formula	symmetry	system	theory	remark	cell spin magnetic moment [Bohr magnetons]
FeMo$_4$Ta$_5$	No. 123	neutral tantalum monovacancy (site 1 of 3), simulation box of 40 atoms	SOGGA11	doubtful	1.715